B-on-Si defect in atomic layer 5 (site 4, next to 4 Si atoms) of the Si/amorphous Ti₀.₃₃Si₀.₆₇ junction, sample 4 by PET-MAD (a learned potential, unrelaxed) -> ΔE_seg (bulk reference) 0.0852 eV
O hopping along Si²⁺-BH(for O)-Ge(for Si⁴⁺) at a Si(110)/SiO2 interface, model D (across 26: Si-O-Si 156°) by PET-MAD (a learned potential) -> formation energy referenced to the atom in crystalline Si -1.60 eV, reaction energy ΔE for the diffusion step 1.06 eV
Ga_Si defect coordinated to 2 Ge and 2 Si at site 1 in plane 3 of Si₀.₅Ge₀.₅/a-Ti₀.₅₀(Si,Ge)0.50 junction sample 3 by r²SCAN (VASP, relaxed) -> ΔE_seg (bulk reference) -0.374 eV, shift in the Schottky barrier for electrons 0.260 eV, ΔV on dopant incorporation -4.83 Å^3
interfacial Si hop via Si⁰-Si²⁺-O in Si(110)/SiO₂ (model D, entry #25, 2.35 Å Si-Si bond, 134° Si-O-Si angle) by PET-MAD (a learned potential) -> reaction energy ΔE for the diffusion step 0.823 eV, migration energy 1.28 eV
Σ5(310) GB in Mo with interstitial O at site 1 by r²SCAN (VASP, on a learned potential's structure, mesh ang: 32) -> E_seg per defect -1.81 eV
a (21-30) grain boundary in Ru, second form, with its tight atom taken out by LDA (SIESTA, on a learned potential's structure, single-ζ) -> specific resistance 1.235 fΩ m²
O hopping along Si³⁺-CH2(for O)-Si⁴⁺ at a Si(001)/SiO2 interface, model A (across 1: Si-O-Si 118°) by HSE06 (VASP, on a learned potential's structure) -> formation energy referenced to the atom in crystalline Si 1.35 eV, migration energy 1.27 eV
Ru (10-12) grain boundary with C at interstitial site 2 and substitutional O at the tight site by r²SCAN -> E_seg per defect -1.25 eV, GB energy -1.34 J/m², excess volume ΔV/A 0.896 Å, specific resistance 0.792 fΩ m²
S-doped Ru (10-13) GB (substitutional, loose + tight sites) by PET-MAD (a learned potential) -> E_seg per defect -0.698 eV, excess volume ΔV/A 1.09 Å
Σ11(113) boundary of iridium with Si solute in interstice 1 by LDA (SIESTA, on a learned potential's structure, basis: double-ζ polarised, transmission mesh ang: 180) -> specific resistance 0.6878 fΩ m²
Σ3(112) grain boundary in Mo with C at interstitial site 1 and substitutional S at the loose site, in a 2-fold supercell by PET-MAD (a learned potential) -> E_seg per defect -0.76 eV, GB energy -0.413 J/m², excess volume ΔV/A 0.748 Å
substitutional P on Si site 4 (6 Ni neighbors) in the amorphous Ni₀.₅₀Si₀.₅₀ contact film on Si (sample 2) by r²SCAN (VASP, relaxed) -> ΔE_seg (bulk reference) -0.349 eV, shift in the Schottky barrier for electrons -0.0425 eV, ΔV on dopant incorporation 0.918 Å^3
Sb_Si defect coordinated to 2 Ge and 2 Si at site 2 in plane 2 of Si₀.₅Ge₀.₅/a-Ni₀.₅₀(Si,Ge)0.50 junction sample 1 by a tunnelling model on r²SCAN (VASP, relaxed) -> log10 of the specific contact resistance in Ω cm² -9.25
Cu hopping along Si⁰-Si³⁺-S(for O) at a Si(111)/SiO2 interface, model E (entry 33: Si-Si 2.43 Å, Si-O-Si 131°) by HSE06 -> reaction energy ΔE for the diffusion step -0.317 eV, migration energy 0.0393 eV
O hopping along O-Si⁴⁺-O in amorphous SiO2, model A (around 126: Si-O-Si 156° and 156°) by PET-MAD (a learned potential) -> reaction energy ΔE for the diffusion step 0.697 eV, migration energy 1.03 eV
Sb dopant occupying Si site 2 in plane 1 of an amorphous Ti₀.₃₃Si₀.₆₇ contact to Si (2 Ti and 4 Si nearest neighbors, sample 1) by PET-MAD (a learned potential, unrelaxed) -> ΔE_seg (bulk reference) -0.237 eV
Σ19(116) grain boundary in Cu (structure 2) with vacancies at both the loose and the tight site by PET-MAD (a learned potential) -> E_seg per defect -0.636 eV, GB energy 1.27 J/m², excess volume ΔV/A 0.559 Å
Ru (11-23) grain boundary with O at interstitial site 1 by LDA (CP2K, unrelaxed, basis: double-ζ polarised) -> specific resistance 0.6681 fΩ m²
Al_Si defect coordinated to 2 Ge and 2 Si at site 2 in plane 2 of Si₀.₅Ge₀.₅/a-Ti₀.₅₀(Si,Ge)0.50 junction sample 5 by a tunnelling model on HSE06 + SOC -> log10 of the specific contact resistance in Ω cm² -9.30
O–Si⁴⁺–O hop of C around site 13 (∠Si–O–Si = 120° and 151°) in a-SiO₂ with one VO by PET-MAD (a learned potential) -> reaction energy ΔE for the diffusion step -0.727 eV, migration energy 1.33 eV
Σ = 13 (510) CSL boundary in tungsten (second configuration) containing an impurity atom of oxygen in interstice 1 by PET-MAD (a learned potential) -> E_seg per defect -2.50 eV, excess volume ΔV/A 0.427 Å
germanium hopping along O-Si⁴⁺-O at the -1.0%-strained Si(111)/SiO₂ interface (model A, around site 4, Si-O-Si bond angles of 124° and 127°) by PET-MAD (a learned potential) -> formation energy referenced to the atom in crystalline Si 5.26 eV, reaction energy ΔE for the diffusion step -0.313 eV
a Σ13(510) grain boundary in Mo with S in hole 1 and its tight atom taken out by LDA (SIESTA, on a learned potential's structure, single-ζ) -> specific resistance 1.201 fΩ m²
Σ11(332) GB in Cu with interstitial C at site 1 and substitutional C at the expanded site (2× supercell) by PET-MAD (a learned potential) -> E_seg per defect -0.809 eV, GB energy 0.336 J/m², excess volume ΔV/A 0.506 Å